Computed values

compound & case & functional & remark & result \\
\hline
reactant complex of the gas-phase ligand exchange Ir(acac)(cod) + BCl3 → Ir(cod)Cl + BCl2OC(CH3)(CHC(CH3)(O)) & singlet; acac: acetylacetonate, cod: 1,5-cyclooctadiene & ωB97M-V//ωB97X-D3(BJ) & not checked against measurements & H_rel (298 K, separated reactants as zero) -44.6 kJ mol⁻¹ \\
molybdenum at the coincidence-lattice interface between the (001) faces of W and TiN & 0.80 nm² of interface per solute atom, surface cell ratio 8:9, relative rotation 45°, residual TiN strain -0.2% / -0.2% & r2SCAN & not checked against measurements; an idealized interface, with no sites tried inside the TiN & surface segregation energy E_seg^surf relative to substitution in bulk W, solute on the TiN fracture surface (negative if bound) 4.09 eV \\